Calculated properties

DFT-PBEsol predicts that a slab cut parallel to the (101) plane of Zn₄Sc₅La (ca. 10 Å thick, in the ordered crystal's own setting, outermost Sc sites occupied by Hf) has a near-Fermi-level density of states (DOS, window half-width ≈ 0.2 eV) of 1.283 states/eV per atom. DFT (LDA) gives the (001) face of Ga₃La (C2/m, no. 12) (13.9 Å thick layer) a near-Fermi-level density of states (DOS, window half-width ≈ 0.2 eV) of 0.370 states/eV per atom.